[HSE06 ΔSCF on r2SCAN+rVV10 geometries] AlN(10-10) (clean surface), surface Al atom (bonded to 3 N, and to Cl of the adsorbate; 0.1 Å above the adsorbate-free surface's top heavy atom) beside reacted MoO2Cl2 (split into ClMoO2 (on Al and N) and Cl (on Al)), surface coverage 1.08 nm⁻² (remark: its lab check passed, but had no case like this; other products may be lower): aluminum 2p3/2 core-electron binding energy shift (ΔCEBE) from the same level in the substrate = -0.05 eV
[r2SCAN+rVV10//rev-vdW-DF2] atomic C adsorbed on Mo(110) precovered with 8.9 C per nm², 1.12 nm² cell (remark: the same calculation in rev-vdW-DF2 missed its lab check on clean surfaces; the surface itself rearranges; the layer rearranges into a higher form than its reference, and a lower one may exist; the layer has a lower arrangement that the search missed; may include a further rebuilding of the surface): ΔEf [CH4(g)/H2(g) reference] = 1.05 eV, adsorption energy difference from the bare surface (positive if weaker) = 0.12 eV
[scalar-relativistic MP2] sodium–xenon neutral-atom pair in isolation, lowest-lying state found, measured from the free-atom dissociation limit (remark: not checked against measurements): pair potential V(r) at r = 1.2 Å = 51.08 eV, pair potential V(r) at r = 1.3 Å = 36.90 eV, pair potential V(r) at r = 1.4 Å = 27.10 eV, pair potential V(r) at r = 1.5 Å = 19.98 eV, pair potential V(r) at r = 1.6 Å = 14.68 eV, pair potential V(r) at r = 1.8 Å = 7.795 eV
[LAK + Boltzmann transport with a constant mean free path] B32 NaTl, geometry optimized at the r²SCAN level (remark: the same calculation in r2SCAN missed its lab check; the lattice has imaginary phonons at 295 K in one or more functionals): 295 K ordinary Hall coeff. (low field, − for electrons, + for holes) = -7.81 ×10⁻¹⁰ m³/C
[r2SCAN+rVV10] 1,3-dimethylimidazol-2-ylidene adsorbed on Si(100)-(2×1), with one H on each dimer atom, intact molecule, surface coverage 0.85 nm^-2: minimum nonbonded C(ads)···Si(surf) distance = 3.50 Å
[PBE0-D3(BJ)/SMD//B3LYP-D4] aqueous-phase Si-H cleavage reaction between HF and the SiH(SiH3)2-H cluster representing silicon, 3 additional explicit H₂O, etchant at 1 mol L⁻¹, associative reaction path (remark: this method missed its lab check; in ωB97M-V/SMD it lies below a neighboring minimum, so is no barrier from that side): Gibbs free energy of TS2 (Si–H bond cleavage with H transfer) relative to the separated reactants at 25 °C = 76.0 kJ mol⁻¹
[r2SCAN+rVV10 on r2SCAN geometries] La interstitial in amorphous SiBCN with an H content of 8%, +1 charge state, Fermi level at the middle of the gap, averaged over supercells using the most stable site in each (remark: not checked against measurements; the glass is a bond-switching model; the guest binds to a flaw of the glass in some cells; the glass settled further in some cells): solution energy referenced to bulk La = -3.61 eV, solution energy relative to a free lanthanum atom = -7.83 eV
[r2SCAN+rVV10//rev-vdW-DF2] ring-C5 adsorbed on Rh(111), ring-C5: a ring of bare carbon atoms (remark: the same calculation in rev-vdW-DF2 missed its lab check; the slab's lower magnetic state isn't used): ΔEf [CH4(g)/H2(g) reference] = 10.87 eV